First-principles data

M-phase (P21/c) ZrO$_{2}$ (110) film with 8 layers of metal ions and vacuum on both sides, 39 Å² surface cell, 1 × (one O swapped for 2 F) on each of the top and bottom faces | r2SCAN+rVV10 (remark: not checked against measurements; the k-mesh can miss a band edge) | ionisation energy (mean of both faces) 8.28 eV | electron affinity E$_{vac}$ − E$_{C}$ (avg. of both sides) 4.03 eV | computed band gap E$_{g}$ (counting any surface states) 4.25 eV
a free-standing (100) film of 6 cation layers cut from antipolar orthorhombic (Pbca) HfO2, indexed on a 10.0 × 5.2 × 5.0 Å cell, with 3 H2O taken up on each face per 26 Å² cell | HSE06 on r2SCAN+rVV10 geometries (remark: this method missed its lab check; some molecules are loosely bound and turn easily; sensitive to the arrangement of H; the k-mesh can miss a band edge) | IE from the bulk valence band edge (two-face mean) 8.71 eV
free-standing (001) slab of tetragonal (P42/nmc) Hf$_{0.5}$Zr$_{0.5}$O$_{2}$ with 6 cation layers, alternating Hf/Zr planes, 2 Cl substituting for each of 1 O per 26 Å² per side, indexed to a 3.6 × 3.6 × 5.2 Å cell | HSE06 on r2SCAN+rVV10 geometries (remark: not checked against measurements; the film left that phase as it relaxed, and what it became depends on the search; the k-mesh can miss a band edge) | ionisation energy (mean of both faces) 8.97 eV | electron affinity E$_{vac}$ − E$_{C}$ (avg. of both sides) 3.84 eV | computed band gap E$_{g}$ (counting any surface states) 5.13 eV